Simulation summary

Task: estimate the r2SCAN meta-GGA result for PtCsH in Cmcm.
Answer: heat of formation -0.35 eV atom⁻¹

Q: What does r2SCAN+rVV10 give for PtCa$_2$LiN$_2$ in Pmmm?
A: The heat of formation is -0.82 eV atom⁻¹.

Q: What does r2SCAN meta-GGA give for PaNi5H in F-43m?
A: The heat of formation is -0.24 eV atom⁻¹.

Q: What does DFT (PBE) give for Co2Ir in Pnma?
A: The heat of formation is 0.02 eV atom⁻¹.